crystal; space group; system; functional; remark; substitution energy [eV]
Y6PtIn2; P-62m, hexagonal; Ge(In) center, 1 in 6; AM05; doubtful: it includes the strain energy of another functional's geometry; -0.8
W3Ga; Pm-3n, cubic; Pb(Ga) center, 1 in 8; r2SCAN; -; 3.2
Zn2GeO4; R-3; Al substituting for Zn (site 1 of 2), 1 in 12; PBEsol; doubtful; -2.5
Co4Ga3Sn; R-3m, rhombohedral; Sb(Sn) center, 1 in 4; r2SCAN; -; 0.2
K3Na3Nb8P5O35; R32, rhombohedral; Cl(O) center (site 6 of 7), 1 in 35; SevenNet-l3i5 (machine-learned potential); -; 3.1
MgLaPt; P4/nmm; Ag substituting for Mg, 1 in 8; PET-OMat-S (machine-learned potential); -; -0.1
In3Se4; R-3m, rhombohedral; Hf(In) center (6-fold site), 1 in 12; MS0; doubtful: it includes the strain energy of another functional's geometry; -1.0
ordered Ga0.8Al0.2Sb; F222, orthorhombic; Ge(Sb) center (site 3 of 3), 1 in 15; PET-OMAD-S (machine-learned potential); -; 0.1
gamma'-MoC; P63/mmc; In substituting for Mo (site 1 of 2), 1 in 16; PBEsol; -; 5.5
TiCu2Al; Fm-3m, cubic; Ge(Ti) center, 1 in 8; r2SCAN; -; 1.9
Ca2VIr3; P63/mmc; Mo substituting for V, 1 in 6; LDA; doubtful: it includes the strain energy of another functional's geometry; 0.5
CaHf2Ir2; I4/mmm, tetragonal; Zr(Hf) center, 1 in 10; LDA; doubtful: it includes the strain energy of another functional's geometry; 0.2
MoAs2; C2/m; Ca substituting for Mo, 1 in 12; MS0; doubtful: it includes the strain energy of another functional's geometry; 1.0
CoPd3Si4; Pm, monoclinic; Bi(Si) center (site 4 of 4), 1 in 16; r2SCAN+rVV10+SOC; doubtful: it includes the strain energy of another functional's geometry; 2.3
lead sulphide; P2_1/m, monoclinic; Al(Pb) center (6-fold site), 1 in 16; MS0; doubtful: it includes the strain energy of another functional's geometry; -0.9
MgHg2ZnS4; R3m, rhombohedral; Ga(Zn) center, 1 in 4; PBEsol; -; 0.9
VCo3; Pm-3m; Au substituting for Co, 1 in 24; PBEsol; -; 1.1
1T-tin(IV) selenide; P-3m1, trigonal; Mo(Sn) center, 1 in 9; r2SCAN+rVV10; -; 0.8
HgPbK₂Cl₆; R3; rubidium-for-potassium substitution (site 2 of 2), substituted fraction x = 1/6; optB88-vdW; doubtful: it includes the strain energy of another functional's geometry; -0.1
LaGa6; P4/nbm, tetragonal; Ge(Ga) center (5-fold site), 1 in 24; r2SCAN; doubtful; 0.2
Sr4Pd5Zn3; P-6m2; Hg substituting for Zn (site 2 of 2), 1 in 9; HSE06; -; -0.2
tetragonal AIS; -; Cu(Ag) center, 1 in 8; HSE06; doubtful: it includes the strain energy of another functional's geometry; -0.2
Cd2Hg3Se3Te2; Cm, monoclinic; Cl(Se) center (site 3 of 3), 1 in 9; SevenNet-0 (machine-learned potential); -; -0.8
H2VSeO5; P-1, triclinic; S(O) center (next to 1 Se and 2 V), 1 in 20; HSE06+D3(BJ); doubtful: it includes the strain energy of another functional's geometry; 2.7
Heusler NbRu2Al; -; Ca(Nb) center, 1 in 8; r2SCAN+SOC; -; 3.3
Ti3Ru; Cmcm; Ni substituting for Ru, 1 in 8; HSE06; -; 1.3
SrMg2Rh; Cmcm, orthorhombic; In(Mg) center, 1 in 16; PET-OMat-S (machine-learned potential); -; -0.4
AgAl4; I4/mmm; Li substituting for Ag, 1 in 5; r2SCAN; -; -0.6
V4MnAl; P4/mmm; Nb substituting for V (next to 4 Al, 1 Mn and 9 V), 1 in 16; PBEsol; -; 0.3
La2Ir4InGa3; P-4m2, tetragonal; Pb(In) center, 1 in 4; MACE-MPA-0 (machine-learned potential); -; 0.8
TlSe-type InGaTe2; I4/mcm; Rh substituting for Ga, 1 in 8; HSE06; -; 1.4
silver antimony telluride; I4_1/amd, tetragonal; Pb(Sb) center, 1 in 8; GAM; doubtful; -0.4